Pt2Ti2S5O3 [No. 8] by SevenNet-0 (machine-learned potential) => maximum zone-centre phonon frequency ω_max of the modelled cell 851.2 1/cm
Ga7N3As4 [R3], neutral Ga vacancy (site 1 of 3), 42-atom cell by M08-HX (remark: doubtful) => total magnetic moment per cell 0.500 μ_B, max. atomic spin moment ms 0.166 μ_B
sodium silver indium chloride NaAg2InCl6 [No. 146], Cd atom occupying an In lattice site (CdIn), 14.3% Cd doping by HSE06 => calculated largest energy gap near the Fermi level 3.064 eV, calculated HOMO-LUMO energy gap ΔEHL 0.000 eV, total magnetic moment per cell 1 μ_B, max. atomic spin moment ms 0.107 μ_B
Cd3Mg3S4Te2 [No. 156], As atom occupying a Te lattice site (AsTe) (next to 3 Cd and 1 Mg), substitution level 1/8 by HSE06 (remark: doubtful: it includes the strain energy of another functional's geometry) => energy of substitution 1.35 eV
V-Au compound VAu3 [No. 59], W atom occupying a vanadium lattice site (W_V), substitution level 1/8 by PBEsol => lattice parameter a 4.652 Å, lattice parameter b 5.833 Å, lattice parameter c 4.812 Å, average bond length at the dopant site (12 nearest neighbors) 2.837 Å, volume change per atom 0.160 %
La2RuNi3 [R-3m], Zr substituting for La, 1 in 8 by r²SCAN => lattice parameter a 5.108 Å, lattice parameter c 13.14 Å, average bond length at the dopant site (16 nearest neighbors) 3.016 Å, volume change per atom -1.571 %
tantalum aluminum carbide Ta2AlC [No. 160], neutral native Ta interstitial (Ta_i), vs. pure elements, 28 atoms/cell by HSE06 (remark: doubtful: it includes the strain energy of another functional's geometry) => formation energy E_f 3.16 eV
Ti-V-Ru-Ni compound Ti3VRu8Ni4 [No. 139] by PBEsol => volume 12.8 Å3/atom
zirconium niobium nickel phosphide ZrNbNiP [No. 11], (0 1 0) face, thickness t = 3.6 Å by PET-OMat-S (machine-learned potential) => surface formation energy 2.09 J m-2
Sn4SbP2 [No. 166] by SevenNet-0 (machine-learned potential) => arithmetic mean of the Voigt and Reuss shear moduli 18.07 GPa, Young's modulus E in the Hill approximation 46.72 GPa, C11 65.42 GPa, C12 20.99 GPa, C13 28.50 GPa, C33 52.43 GPa
cadmium zinc sulfide CdZn2S3 [No. 157] by HSE06 => calculated Eg^dir 2.769 eV
InAl5Sb6 [Pm], neutral Sb-on-Al antisite (site 5 of 5), 24-atom cell, from the pure elements by HSE06 (remark: doubtful: it includes the strain energy of another functional's geometry) => formation energy E_f 2.11 eV